formula	symmetry	theory	computed minimum direct energy gap [eV]
AuNaS	Cmcm, orthorhombic	HSE06	3.22